Q: What does HSEsol give for lanthanum beryllium oxide (La₂BeO₄) (space group #14) (remark: without LO-TO splitting)?
A: The ω_max(Γ) is 846 1/cm.

Q: What does phonons alone in r2SCAN, at 300 K give for Sc₄SiSe₃ (space group #139)?
A: The electron λ_mfp (300 K, r2SCAN, any SOC correction applied) is 7.6 nm and the intrinsic (phonon-limited) resistivity ρe-ph at room temperature (r²SCAN plus SOC correction, if any) is 23.32 μΩ·cm.

Task: estimate the phonons at Γ and the response to a field (r2SCAN) result for the Ti-Au-Ga compound TiAuGa (space group #216) (temperature: 300, bands: hse06, carriers: holes, doping: 19).
Answer: static dielectric constant used in AMSET 26.0 and effective phonon energy for polar optical scattering 30 meV

Task: estimate the r2SCAN+rVV10 result for the Li-Cu-Bi compound LiCu₂Bi₉ (space group #156).
Answer: average volume per atom 30.0 Å^3/atom

Task: estimate the r2SCAN+rVV10 result for Cd₅LiAs₃Se (space group #73).
Answer: compression modulus 46 GPa

Q: What does strained cells' levels (r2SCAN, without spin-orbit coupling) give for ordered Sn₀.₇₅Ge₀.₂₅Se (space group #6) (temperature: 900, bands: hse06, carriers: electrons, doping: 19)?
A: The electron DP constant is 2.1 eV.

Task: estimate the HSE06 result for orange HgI2 (space group P42/nmc).
Answer: calculated minimum vertical gap between the valence and conduction bands 2.19 eV
In experiments on HgI2 (tetragonal, P42/nmc), the band gap is 2.13 eV (298 K).

Task: estimate the r2SCAN result for Zn2SnSiP4 (space group I-4).
Answer: elastic shear modulus 50 GPa and elastic modulus (E) 125 GPa

Q: What does Meep, on r2SCAN with the gap of HSE06 give for Pt5P5HS5Cl2 (space group Cc) (gap: HSE06)?
A: The mask-induced best-focus difference between two pitches is 6.4 nm and the contrast of the reticle's dense line/space pattern is 99.1 %.

Task: estimate the r2SCAN+rVV10 result for InSn4Sb7 (space group P3m1).
Answer: magnetic moment 0.00 μB/atom

Task: estimate the r2SCAN result for calcium yttrium indium telluride (Ca₂Y₃In₃Te₈) (space group #166) (temperature: 300).
Answer: κph ∥ c (300 K, BTE, r2SCAN) 1.40 W/m·K

Q: What does HSE06 give for indium tungsten oxide (InWO₄) (space group #65)?
A: The Λ at κ_cum/κL = 0.5 (HSE06 phonon BTE, 300 K) is 41.9 nm, the HSE06-BTE ratio of four-phonon to total scattering for heat-conducting modes at room temperature is 5.5 % and the HSE06 isotope effect P = κ_pure/κ_nat − 1 on the lattice thermal conductivity at room temperature is 0.5 %.

Task: estimate the r2SCAN, from the Fermi surface result for SnP (space group I4mm).
Answer: average unscreened plasma frequency 7.41 eV

Q: What does r2SCAN give for the Os-Pt-Al compound OsPtAl₂ (space group #123)?
A: The crystal density is 13.31 g cm⁻³, the energy relative to competing phases is -16 meV atom⁻¹, the crystal binding energy relative to isolated atoms is 6.09 eV per atom and the electronic density of states at the Fermi level N(EF) is 0.13 per eV per atom.

Task: estimate the PBEsol, with HSE06's band energies result for magnesium beryllium tin phosphide (MgBeSn₂P₄) (space group #82).
Answer: acoustic-mode share of the resistance to electron transport, to the nearest 5 percent 5 %, electron transport lifetime τtr 90 fs, μe (best axis, full e–ph matrix elements) 620 cm2/V·s, magnitude of the Seebeck coefficient at an electron concentration of 10¹⁸ cm⁻³ in that model 350 uV/K, m*_DOS (electrons, HSE06 bands) 0.49 m0 and basal-plane electron mobility (tetragonal, trigonal or hexagonal crystal) 620 cm2/V·s

Task: estimate the HSE06 result for copper gold vanadium selenide (Cu₂AuVSe₄) (space group #144).
Answer: calculated minimum vertical gap between the valence and conduction bands 1.72 eV

Task: estimate the Boltzmann equation in r2SCAN result for palladium tin oxide (Pd₃SnO₈) (space group #12) (temperature: 300).
Answer: average κL at room temperature (BTE, r2SCAN) 35.14 W/m·K, lattice thermal conductivity along the least conductive direction at room temperature (r2SCAN) 4.14 W/m·K, lattice thermal conductivity anisotropy κ_max/κ_min at room temperature (r2SCAN) 18.7, r2SCAN average phonon linewidth-to-frequency ratio at room temperature 0.5 % and r2SCAN BTE coherent share of κ_lat at room temperature 0.80 %

Q: What does r2SCAN+U give for the (152) surface of K₅CuO₄ (space group #66) (remark: perhaps lowered by a distortion)?
A: The surface energy per unit area is 0.33 J/m^2.

Q: What does Boltzmann equation in r2SCAN give for titanium platinum silicide (TiPtSi) (space group #216) (temperature: 300)?
A: The κl,avg at room temperature (r²SCAN) is 28.9 W/m·K, the lattice thermal conductivity along the least conductive direction at room temperature (BTE, r2SCAN) is 28.94 W/m·K, the κL,max/κL,min at room temperature (r2SCAN, BTE) is 1.00, the average relative linewidth ⟨Γ/ω⟩ at room temperature from the r2SCAN phonon Boltzmann equation is 0.41 % and the r2SCAN BTE coherent share of κ_lat at room temperature is 0.81 %.

Q: What does r2SCAN give for the Pd-Cu-Zn compound Pd₃CuZn₅ (space group #12)?
A: The width of the photon-energy interval showing hyperbolic behaviour is 0.00 eV, the chroma C* is 22, the CIELAB lightness is 83, the color coordinate a* is 3, the CIELAB b* is 21 and the smallest principal plasma frequency ħω_p is 5.80 eV.

Q: What does PBEsol give for PtPo₇O₁₆ (space group #5)?
A: The elastic shear modulus is 57 GPa and the elastic modulus (E) is 146 GPa.

Q: What does r2SCAN give for the (321) surface of MnAl12 (space group Im-3)?
A: The surface energy per unit area is 1.26 J/m^2.

Q: What does r2SCAN give for NbTiSrRbO₆ (space group #8)?
A: The calculated minimum vertical gap between the valence and conduction bands is 2.80 eV and the calculated band gap with SOC is 2.12 eV.

Q: What does r2SCAN+U give for nickel chromium titanium oxide (Ni₂Cr₂Ti₂O₉) (space group #165)?
A: The maximum on-site magnetic moment is 2.39 μ_B, the Js is 0.00 T and the energy of the lowest non-ferromagnetic order relative to the ferromagnetic state is -36 meV per magnetic atom.